RhPt2Bi4 [C2/m, no. 12], neutral bismuth vacancy (VBi) (5-fold site), 28-site supercell by HSE03 → near-Fermi-level density of states (DOS, window half-width ≈ 0.4 eV) 0.434 states/eV per atom
Sc4Rh2PtGa [R-3m, no. 166], gallium-site tin (SnGa), 1 out of 4 by HSE → near-Fermi-level density of states (DOS, window half-width ≈ 0.4 eV) 0.382 states/eV per atom
Sr2Au4Al3Ge [P-4m2, no. 115] by AM05 → near-Fermi-level density of states (DOS, window half-width ≈ 0.4 eV) 0.417 states/eV per atom
Ti5Ge2Si [Fmmm, no. 69] by r²SCAN+SOC → near-Fermi-level density of states (DOS, window half-width ≈ 0.4 eV) 1.012 states/eV per atom
Ca2ScPd3As4 [P-4m2, no. 115], neutral arsenic vacancy (VAs) (site 2 of 3), 40-site supercell by r²SCAN → near-Fermi-level density of states (DOS, window half-width ≈ 0.4 eV) 0.337 states/eV per atom
V2WFe [Fm-3m], neutral W vacancy, 32-atom cell by LDA (VWN) (remark: doubtful: the average over energy may be far from the value at the Fermi level itself, and can even change the other way) → near-Fermi-level density of states (DOS, window half-width ≈ 0.4 eV) 0.871 states/eV per atom
La9Ru4In5 [I4/mmm] by HSE → near-Fermi-level density of states (DOS, window half-width ≈ 0.4 eV) 0.516 states/eV per atom
MoVS3Se [Pmm2, no. 25] by HISS → near-Fermi-level density of states (DOS, window half-width ≈ 0.4 eV) 0.300 states/eV per atom